{"formula": "ordered CsSn0.5Ge0.5Cl3 (111) surface", "sg": "Fm-3m, #225", "xc": "r²SCAN", "ionization energy [eV]": 4.64}
{"formula": "sodium vanadium oxide Na7VO6", "sg": "P42/nnm, #134", "case": "(113) slab", "xc": "r²SCAN", "ionization energy [eV]": 3.07}
{"formula": "thorium vanadium oxide ThVO4", "sg": "I41/a, #88", "case": "(112) slab", "xc": "r²SCAN", "ionization energy [eV]": 4.44}
{"formula": "alpha-quartz SiO2", "sg": "P3221", "case": "(01-11) surface", "experimental value": "SiO2 (amorphous): ionisation energy = 9.4 eV", "xc": "PBEsol", "ionization energy [eV]": 7.99}
{"formula": "manganese rhenium oxide Mn3ReO8", "sg": "P-3m1, #164", "case": "(01-11) slab", "xc": "r²SCAN", "ionization energy [eV]": 5.88}
{"formula": "LiCa4B3N6", "sg": "Im-3m", "case": "(100) surface", "xc": "r²SCAN", "ionization energy [eV]": 2.36}
{"formula": "Cs-Au-Bi compound Cs3Au3Bi2", "sg": "Cmce, #64", "case": "(010) slab", "xc": "r²SCAN", "ionization energy [eV]": 1.76}
{"formula": "ZnGaAsPo (11-20) surface", "sg": "R3m, #160", "xc": "r²SCAN", "ionization energy [eV]": 4.84}
{"formula": "strontium hafnium sulfide Sr2HfS4", "sg": "Pbam, #55", "case": "(111) slab", "xc": "r2SCAN+rVV10", "ionization energy [eV]": 4.72}
{"formula": "bismuth osmium tungsten oxide BiOsWO7", "sg": "P21, #4", "case": "(001) slab", "xc": "r²SCAN", "ionization energy [eV]": 6.78}
{"formula": "barium manganese oxide Ba8Mn8O21", "sg": "C2, #5", "case": "(10-1) slab", "xc": "r²SCAN", "ionization energy [eV]": 3.18}
{"formula": "cesium rubidium potassium phosphide Cs2RbK6P3", "sg": "Pmmn, #59", "case": "(011) slab", "xc": "r²SCAN", "ionization energy [eV]": 1.75}